Ni2Pd4GaSi5 [P21, no. 4]
functional: r2SCAN meta-GGA
total magnetic moment per atom: 0.00 μ_B/atom

RuOsSi2 [P21, no. 4]
functional: r2SCAN meta-GGA
formation energy per atom: -0.53 eV per atom